First-principles data

compound & case & method & remark & result \\
\hline
aqueous-phase Si–N bond breaking by HCl in silicon nitride modeled by the Si(NH$_2$)$_3$-NHSiH$_3$ cluster & with 3 extra water molecules treated explicitly, 1 mol L⁻¹ preassembled etchant, via an associative pathway & PBE0-D3(BJ)/SMD//B3LYP-D4 & this method missed its lab check & relative Gibbs energy of the pre-reactive complex (25 °C, separated reactants as zero) -37.6 kJ mol⁻¹; ΔG$_{TS1}$ relative to the sum of the isolated reactants (Si–Cl bond making, T = 25 °C) 31.1 kJ mol⁻¹; Gibbs free energy of the intermediate (adduct) relative to the separated reactants at 25 °C 24.1 kJ mol⁻¹; Gibbs free energy change ΔG on going from the separated reactants to the second TS (Si–N scission) at 25 °C 32.8 kJ mol⁻¹; ΔG$_{PC}$ relative to isolated reactants (T = 25 °C) -42.2 kJ mol⁻¹ \\
combined attack of HF and H$_3$O⁺ on a VO(OH)$_2$-OVO(OH)$_2$ cluster representing V$_2$O$_5$ with V–O bond rupture in aqueous medium & 3 additional explicit water molecules, 1 M preassociated etchant, incoming ligand binds to the metal first & r2SCAN-D4/SMD//B3LYP-D4 & this method missed its lab check; includes the metal's uptake of water; the metal may hold too few waters; forms with a further bridge, which can be much lower, were left out & relative Gibbs energy of the pre-reactive complex (25 °C, separated reactants as zero) 21.3 kJ mol⁻¹; Gibbs free energy of the first transition state (V-F bond formation and H transfer) relative to the separated reactants at 25 °C 36.5 kJ mol⁻¹; ΔG for forming the first intermediate, with the bond unbroken and a new non-water ligand on the metal, from the separate reactants at 25 °C 0.1 kJ mol⁻¹; Gibbs energy ΔG of transition state 2 (transfer of hydrogen) relative to the infinitely separated reactants at 25 °C 27.4 kJ mol⁻¹; free energy of intermediate 2, with the bond unbroken and a new non-aqua ligand on the metal centre, relative to the isolated reactants at 25 °C 32.7 kJ mol⁻¹; TS3 free energy vs. free reactants (V-O bond rupture, 25 °C) 50.3 kJ mol⁻¹ \\
NH$_3$-aided aqueous reaction of water with the Ga$_2$O$_3$ model cluster Ga(OH)$_2$(H$_2$O)-OGa(OH)$_2$(H$_2$O) that breaks the Ga–O bond & explicit solvation by 3 extra waters, 1 molar etchant, hydrolytic mechanism & ωB97M-V/SMD//B3LYP-D4 & this method missed its lab check; includes the metal's uptake of water; the metal may hold too few waters; forms with a further bridge, which can be much lower, were left out & relative Gibbs energy of the pre-reactive complex (25 °C, separated reactants as zero) -25.0 kJ mol⁻¹; Gibbs free energy of activation for Ga–O bond cleavage at 25 °C relative to the separated reactants 6.9 kJ mol⁻¹; ΔG$_{PC}$ relative to isolated reactants (T = 25 °C) -10.4 kJ mol⁻¹ \\
aqueous cleavage of the Si-O bond of Si(CH2CH2CF3)(OH)2-OSiH3 (a cluster model of a low-k film or a silane's monolayer) by F⁻ & associative attack at 1 molar etchant, with 3 more water molecules included explicitly & LC-ωPBE-D3(BJ)/SMD//B3LYP-D4 & this method missed its lab check & relative Gibbs energy of the pre-reactive complex (25 °C, separated reactants as zero) 25.4 kJ mol⁻¹; ΔG$_{TS1}$ relative to the sum of the isolated reactants (Si–F bond making, T = 25 °C) 57.5 kJ mol⁻¹; Gibbs free energy of the intermediate (adduct) relative to the separated reactants at 25 °C 49.4 kJ mol⁻¹; Gibbs free energy change ΔG on going from the separated reactants to the second TS (Si–O scission) at 25 °C 76.2 kJ mol⁻¹; ΔG$_{PC}$ relative to isolated reactants (T = 25 °C) 49.9 kJ mol⁻¹ \\